r2SCAN gives HfTi2Si6(0 0 1) surface in Cmcm a surface energy of 1.5 J/m². r2SCAN gives a neutral N vacancy in Mg2Cr3N5 in P63/mmc (N-rich) a formation energy of 1.0 eV. Experiment gives Sb2Te3 (R-3m) a density of 6.5 g/cm³ (300 K). r2SCAN+D4 gives rhombohedral Sb2Te3 in R-3m a density of 6.28 g/cm³ and an energy above competing phases of -36 meV/atom. r2SCAN+rVV10 predicts that Ba4Se3 in R-3m has a formation energy of -2.0 eV per atom. r2SCAN gives antiperovskite Ca3BiN in Pm-3m a density of 4.89 g/cm³, an energy above competing phases of -124 meV/atom and a cohesive energy of 3.88 eV/atom. r2SCAN predicts that YNb3Se6(11-20) surface in P6322 has a surface energy of 1.0 J/m². r2SCAN predicts that In2SiF6 in P-3m1 has a net magnetic moment of 0.0 μB per atom. r2SCAN predicts that Ti11Mo5N15 in I4mm has a net magnetic moment of 0.0 μB per atom.